DFT results

CrCu₇ (space group Fm-3m), neutral Cu-on-Cr antisite, supercell of 32 atoms by r2SCAN meta-GGA -> density of states within about 0.4 eV of the Fermi level 0.322 states/eV per atom, spin polarisation near the Fermi level -7.82 %, net spin moment of the cell 12.63 μB, largest spin moment on one atom 3.556 μB